Computed values

| Crystal | Space group | System | Method | Remark | Result |
|---|---|---|---|---|---|
| Ir4Ni5 | I4/mmm | (110) surface, 22.0 Å film | HSE03 | doubtful: it includes the strain energy of another functional's geometry | surface energy 2.6 J/m^2 |
| CrFeNi6 | P4/mmm | neutral Cr-on-Ni antisite (next to 4 Cr and 8 Ni), 32-atom cell, from the pure elements | DFT (PBEsol) | doubtful | formation energy E$_{f}$ 0.2 eV |
| ordered CdS$_{0.2}$Te$_{0.8}$ | I$\bar{4}$m2 | (100)-oriented surface, d$_{slab}$ = 4.5 Å | HSE12s | - | calculated E$_{g}$ (direct) 2.414 eV |
| IrMgSrO$_{6}$ | P312 | (11$\bar{2}$0)-oriented surface, d$_{slab}$ = 7.8 Å | DFT (PBEsol) | - | density of states within about 0.2 eV of the Fermi energy 0.319 states/eV per atom |
| L12 Pt$_{3}$Ti | Pm$\bar{3}$m | Mo-on-Pt substitution, 1 out of 24 | r²SCAN+SOC | doubtful | density of states within about 0.4 eV of the Fermi energy 0.480 states/eV per atom |
| SnGe6S3Te4 | Cm | I substituting for S (next to 3 Ge), 1 in 6 | SevenNet-l3i5 (machine-learned potential) | - | ΔE$_{sub}$ 0.4 eV |
| Ir2Al8Ge | C2/m | - | hybrid DFT (HSE06) | - | formation energy per atom -0.6 eV per atom |
| SnAg$_{3}$Mg$_{4}$ | R$\bar{3}$m | - | HSEsol | - | density of states within about 0.2 eV of the Fermi energy 0.252 states/eV per atom |
| GaInAg$_{2}$Sr | Imm2 | (010)-oriented surface, d$_{slab}$ = 4.5 Å | DFT (PBEsol) | - | surface energy 0.8 J/m^2 |
| Ag$_{2}$K$_{2}$GeSe$_{4}$ | Fddd | (010)-oriented surface, d$_{slab}$ = 6.8 Å | DFT (r2SCAN) | - | avg. NN distance r$_{NN}$ 2.591 Å; film thickness t from the outermost nuclear positions 6.128 Å; separation of the closest pair of atoms 2.346 Å |
| ZrMoTiSe3Te3 | Cm | - | SCAN+rVV10 | doubtful: it includes the strain energy of another functional's geometry | formation energy per atom -0.8 eV per atom |
| SrPd4Ag | F-43m | Zr substituting for Sr, 1 in 4 | DFT (r2SCAN) | - | density of states within about 0.4 eV of the Fermi energy 0.614 states/eV per atom |
| PdNiCu2 | R-3m | (10-10) surface, 5.2 Å film | DFT (PBEsol) | - | avg. NN distance r$_{NN}$ 2.445 Å; film thickness t from the outermost nuclear positions 4.623 Å; separation of the closest pair of atoms 2.353 Å |
| ZnAg$_{2}$F$_{5}$ | Cmcm | - | r²SCAN+D3(BJ) | - | formation energy per atom -1.7 eV per atom |
| Ni$_{9}$W$_{4}$ | R$\bar{3}$m | neutral W monovacancy (16-fold site), supercell size: 52 atoms | r²SCAN+rVV10 | - | density of states within about 0.4 eV of the Fermi energy 1.129 states/eV per atom |
| Au$_{3}$Ge$_{2}$ | P$\bar{1}$ | - | DFT (PBEsol) | - | bulk modulus B 111 GPa |
| CuMoO4-III | P-1 | - | OFR2 | not the ground state | density of states within about 0.4 eV of the Fermi energy 0.127 states/eV per atom; spin polarisation near the Fermi level -4.60 %; largest on-site spin moment 0.605 Bohr magnetons |
| VN | I41md | Mn substituting for V, 1 in 18 | MACE-MPA-0+D3(BJ) (machine-learned potential) | - | ΔE$_{sub}$ 1.4 eV |
| AgAu | Pmma | (110)-oriented surface, d$_{slab}$ = 12.2 Å | hybrid DFT (HSE06) | - | calculated band gap 0.0 eV |
| Hf3B2Bi | P63/mmc | neutral Hf interstitial, 36-atom cell | DFT (r2SCAN) | - | density of states within about 0.4 eV of the Fermi energy 0.417 states/eV per atom |
| ordered In$_{0.25}$Al$_{0.75}$P$_{0.625}$As$_{0.375}$ | P3m1 | neutral In-on-P antisite (site 5 of 5), 48-site supercell, all Δμ = 0 relative to the elemental phases | DFT (r2SCAN) | - | formation energy E$_{f}$ 4.1 eV |
| AgBrCl | - | neutral Cl vacancy in a sheet, 36-atom cell, from the pure elements | DFT (r2SCAN) | - | formation energy E$_{f}$ 0.9 eV |
| MgSbAs | Cmc2$_{1}$ | - | SOGGA | doubtful: it includes the strain energy of another functional's geometry | formation energy per atom -0.2 eV per atom |
| ordered Sn$_{0.5}$Si$_{0.5}$O$_{2}$ | P6$_{3}$mc | - | rigid-ion Morse (force field) | - | average volume per atom 23 Å³ per atom |
| RuPdF$_{6}$ | R$\bar{3}$ | - | DFT (r2SCAN) | doubtful: the run may have ended in a false, metastable or unconverged electronic or spin state | density of states within about 0.4 eV of the Fermi energy 0.371 states/eV per atom |
| Nb$_{3}$Ti | P4/mmm | - | rSCAN | - | density of states within about 0.4 eV of the Fermi energy 1.522 states/eV per atom |
| L12 Pt3In | Pm-3m | Mg substituting for In, 1 in 8 | DFT (PBEsol) | - | ΔE$_{sub}$ -0.7 eV |
| KSrBr3 | Cmcm | - | SevenNet-l3i5 (machine-learned potential) | - | Voigt–Reuss–Hill shear modulus 4.61 GPa; Hill-averaged Young's modulus 12.56 GPa; polycrystalline Poisson's ratio ν (Hill average) 0.362; longitudinal acoustic velocity (polycrystalline average) 2.549 km/s; transverse wave speed c$_{T}$ in a polycrystalline solid 1.185 km/s; θ$_{D}$ from elastic constants 119.2 K |
| Nb4InSiC2 | P-6m2 | - | hybrid DFT (HSE06) | - | density of states within about 0.4 eV of the Fermi energy 0.342 states/eV per atom |
| CrTi$_{8}$WC$_{10}$ | C2/m | neutral Cr-on-Ti antisite (site 3 of 4), 40-site supercell, all Δμ = 0 relative to the elemental phases | r²SCAN+rVV10 | doubtful: it includes the strain energy of another functional's geometry | formation energy E$_{f}$ 2.4 eV |
| RhSn2 | I4/mcm | (101) surface, 8.5 Å film | DFT (LDA) | doubtful: it includes the strain energy of another functional's geometry | surface energy 1.1 J/m^2 |
| Ni$_{5}$Fe$_{4}$ | I4/mmm | (100)-oriented surface, d$_{slab}$ = 3.8 Å | hybrid DFT (HSE06) | - | total magnetic moment per atom 1.8 Bohr magnetons per atom |